Simulation summary

Compound & Symmetry & Case & Theory & Remark & Result \\
\hline
zinc blende SeZn & F-43m, no. 216 & C_Zn, uncharged & r2SCAN meta-GGA & - & direction-independent on-site spring constant k of carbon 6.0 eV/Å² \\
gallium interstitial in amorphous W64B20N16 & - & geometry-optimized from the largest cavities, site average & PBEsol on r2SCAN geometries & not checked against measurements; a learned potential made the glass; the glass settled further at some sites & solution energy with bulk gallium as the reference state 0.38 eV \\
GaN(0001) with a mixed termination of 75% Ga–NH2 and 25% Ga–NH3, after Cl replaces 8.6 × 10¹⁴ NH2 per cm² & - & surface unit cell of 1.05 nm² & r2SCAN+rVV10 & from a provisional projection; the polar slab has an unscreened field & ICOHP(Cl-Ga), mean for added Cl bonded to 1 Ga -6.62 eV; average covalent bond order ICOBI between Cl and Ga for newly added Cl bonded to 1 Ga 0.81 \\
HfS2 (P-3m1) with 5.56% of the S sites occupied by As (1.7×10²¹ cm⁻³) & - & layered crystal in bulk form, neutral dopant superlattice, r2SCAN+rVV10 cell parameters of the undoped host, SOC excluded & TASK on r2SCAN+rVV10 geometries & not checked against measurements; its carriers are neither clearly free nor bound & total moment μ_tot per dopant 0.86 Bohr magnetons; atom-resolved magnetic moment M(As) 0.25 Bohr magnetons; spin magnetic moment on the atoms coordinating As 0.05 Bohr magnetons \\
amorphous ternary oxide containing gallium and zinc in a mole ratio of 1 to 1 & - & O atom (neighbours Ga at 1.82 Å (which has 4 O), Zn at 1.91 Å (4 O), Zn at 2.04 Å (4 O)), quenched structure 7, no defects, broadening of 1 eV, energy axis shifted so the ZnO peak matches experiment & LAK with a full core hole on r2SCAN geometries & such values missed their lab check; a learned potential made the glass & O K-edge absorption onset at a cross section of 0.25 Mb 531.89 eV; spectral centroid Ec of the oxygen K-edge absorption in the range 528 to 548 eV 538.40 eV; energy position of peak 1 of 3 in the O K-edge X-ray absorption near-edge structure 533.6 eV; position of the 2nd of 3 oxygen K-edge absorption peaks 536.8 eV; energy position of peak 3 of 3 in the O K-edge absorption spectrum 544.6 eV \\
N on O's site near the interface of SiO2 on Si(001) & - & at a depth of 0.5 Å in amorphous SiO2 from interface 2, 2-fold coordinated by Si & TASK & one site in one model; one charge is only metastable; includes a wider rearrangement of the stack; the same calculation in HSE06 missed its lab check & Et − Ev (+1/0), Si -1.73 eV \\
initially clean Al(100) surface with F at a coverage of 12.6 × 10¹⁴ cm⁻² & - & recoil ejection of F from the surface, outward normal impulse on an outermost fluorine atom bound to the surface via 2 aluminum neighbors, 1.27 nm² simulation cell at 0 K & r2SCAN molecular dynamics & this method missed its lab check on differences between elements' cohesive energies; the fragment may still share charge with the slab where its flight was stopped & recoil energy at the ejection threshold 9.40 eV; threshold recoil energy / frozen-atom removal energy 1.18 \\
interstitial N at the coincidence interface of tetragonal MoSi2(110) with O-terminated α-quartz SiO2(0001) & - & one impurity atom per 1.59 nm², near-coincidence match of 9:7 surface cells, in-plane rotation 19°, misfit accommodated by straining SiO2 4.4% and 4% & RPBE & not checked against measurements; an idealized interface, with no sites tried inside the SiO2; the partner has distorted & ΔE_seg for the preferred segregation site, vs an interstitial site in bulk MoSi2 (<0 = bound) -3.66 eV \\